SnSiO4 (P21/c) by DFT (PBEsol) => computed bandgap 2.11 eV
BaS (11-20) (P6_3/mmc, No. 194), 10.9 Å film by WC => electron affinity (EA) 1.94 eV [expt.: BaS (cubic, Fm-3m): electron affinity = 0.84 eV (800 K)]
WAs2 (100) (C2/m, No. 12), 15.8 Å film by DFT (PBE) => electronic density of states near the Fermi level (within about 0.2 eV) 0.553 states/eV per atom
Sc3Al2GaN6 (R3), neutral Sc vacancy, 24-atom cell, from the pure elements by AM05 (remark: doubtful: it includes the strain energy of another functional's geometry) => formation enthalpy 10.00 eV
ordered Ca0.5Sr0.5O2 (100) (I422, No. 97), 4.9 Å film by PBE0@PBE => computed minimum direct band gap 5.005 eV
Hf8Al3Ge (P422), In substituting for Al (site 2 of 3), 1 in 6 by LAK => electronic density of states near the Fermi level (within about 0.4 eV) 0.677 states/eV per atom
MoSeTe (P-6m2, No. 187) by PBE+D3(BJ) => lattice constant a 3.384 Å, lattice parameter c 13.21 Å
ordered Al0.5In0.5GaS3 (R3, No. 146), germanium at the gallium position (GeGa) (site 1 of 2), 1 in 6 by DFT (LDA) (remark: doubtful: it includes the strain energy of another functional's geometry) => substitutional energy 1.26 eV